Simulation summary

At the PBEsol on r²SCAN geometries level, Rh impurity in NiSi (space group Pnma) (chemical potentials bounded by the elemental phases or spontaneous vacancy formation, competing compounds not considered) (remark: not checked against measurements) shows an activation energy for interstitial diffusion at equilibrium under Ni-rich conditions, referenced to the most stable site of 3.48 eV and an activation energy for interstitial diffusion at equilibrium under Si-rich conditions, referenced to the most stable site of 4.66 eV.